With AM05, we obtain for orthorhombic In8Ge2Sb4SeS (Amm2) (remark: doubtful: it includes the strain energy of another functional's geometry) a formation energy per atom of -0.14 eV atom⁻¹.
With vdW-DF-cx, we obtain for a neutral Ti vacancy (site 2 of 2) in NaLaTi2O6 (R3) (40-atom cell, from the pure elements) (remark: doubtful: it includes the strain energy of another functional's geometry) an E_form of 15.22 eV.
With rev-vdW-DF2, we obtain for trigonal Li2PdI6 (P-31m) a C33 of 20.24 GPa, a C44 of 0.73 GPa and a Poisson's ratio (Voigt–Reuss–Hill average) of 0.350.
Calculations on the neutral point defect V_Ge (site 1 of 4) in monoclinic Sn3Ge4SeTe6 (Cm) (supercell of 42 atoms) with PBEsol yield a computed HOMO-LUMO energy gap ΔEHL of 0.000 eV.
With PBEsol, we obtain for the (100) face of orthorhombic NbW2 (Cmmm) (8.0 Å thick film) a computed bandgap energy of 0.00 eV.
Calculations on the point defect N_Se (next to 2 Cu and 2 Ge) in orthorhombic copper germanium selenide (Imm2) (sublattice concentration 1/15) with PBEsol (remark: doubtful: it relaxed to a cell whose proportions differ from the given one's by over 8%) yield an electronic DOS in a window of about ±0.4 eV centered on the Fermi energy of 0.271 states/eV per atom.
With r2SCAN, we obtain for monoclinic ScInGa2N4 (C2/m) a shortest interatomic distance of 2.130 Å.
Calculations on monoclinic AsSeCl (C2/m) with PET-OMat-S+D3(BJ) (machine-learned potential) yield an incompressibility of 23 GPa.